Computed values

InGaZnO$_4$ (indium gallium zinc oxide) (P2/m), Co substitutional on Ga (Co$_{Ga}$), Ga and Zn ordered in rows, charge +1, spin 3/2, about Cs symmetry, nucleus: Zn with 4 O at 1.97 to 2.01 Å, 3.36 Å from the atom with the most spin, mean of 2 alike by DFT-HSE06 (remark: the ground state is unsure) -> net spin on the atom (in its Voronoi cell) 0.007 electrons, net s spin on the atom (in its PAW sphere) 0.001 electrons, net p spin on the atom (in its PAW sphere) 0.003 electrons, net d spin on the atom (in its PAW sphere) 0.004 electrons
c-elemental silicon, Ge–Si defect pair (Ge$_{Si}$–Si$_{i}$), charge +1, spin 1/2, about Cs symmetry, nucleus: Si with 3 Si at 2.37 to 2.39 Å and 1 Ge at 2.42 Å, 2.8 Å from the atom with the most spin by r²SCAN on HSE06 geometries (remark: this charge is never the stable one) -> net spin on the atom (in its Voronoi cell) 0.013 electrons
alpha-aluminum(III) oxide, C–N defect pair (C$_{O}$–N$_{O}$), charge +1, spin 1, about C1 symmetry, nucleus: Al with 4 O at 1.75 to 2.18 Å, 1 N at 1.90 Å and 1 C at 2.02 Å, 2.02 Å from the atom with the most spin by r²SCAN on HSE06 geometries (remark: the ground state is unsure) -> net spin on the atom (in its Voronoi cell) 0.059 electrons
β-trisilicon tetranitride (P6$_3$/m), Fe in an interstitial position (Fe$_{i}$), charge -2, spin 1, about Cs symmetry, nucleus: Fe with 4 Si at 2.29 to 2.42 Å and 3 N at 2.37 to 2.45 Å, part of the defect and with the most spin by PBEsol on HSE06 geometries -> net spin on the atom (in its Voronoi cell) 2.096 electrons
rutile tin(IV) oxide (P4$_2$/mnm), Al substitutional on Sn (Al$_{Sn}$), charge +1, spin 1, about C1 symmetry, nucleus: Sn with 6 O at 2.02 to 2.24 Å, 2.24 Å from the atom with the most spin by DFT-HSE06 -> net spin on the atom (in its Voronoi cell) -0.006 electrons, net s spin on the atom (in its PAW sphere) -0.003 electrons, net p spin on the atom (in its PAW sphere) -0.006 electrons, net d spin on the atom (in its PAW sphere) -0.003 electrons, net f spin on the atom (in its PAW sphere) 0.001 electrons
baddeleyite-type hafnium(IV) oxide, Mn substitutional on Hf (Mn$_{Hf}$), charge -2, spin 5/2, about C1 symmetry, nucleus: Mn with 7 O at 2.09 to 2.44 Å, part of the defect and with the most spin by r²SCAN on HSE06 geometries -> net spin on the atom (in its Voronoi cell) 4.612 electrons
Si2N2O (Cmc21), Cu on Si's site, charge -1, spin 1, about C1 symmetry, nucleus: Si with 1 O at 1.64 Å and 3 N at 1.69 to 1.74 Å, 3.08 Å from the atom with the most spin by PBEsol on HSE06 geometries -> net spin on the atom (in its Voronoi cell) 0.010 electrons
low quartz (silicon(IV) oxide), Ag substitutional on Si (Ag$_{Si}$), charge -2, spin 1/2, about C2 symmetry, nucleus: Ag with 4 O at 1.98 to 2.19 Å, part of the defect and with the most spin by DFT-HSE06 -> net spin on the atom (in its Voronoi cell) 0.588 electrons, net s spin on the atom (in its PAW sphere) 0.010 electrons, net p spin on the atom (in its PAW sphere) 0.003 electrons, net d spin on the atom (in its PAW sphere) 0.532 electrons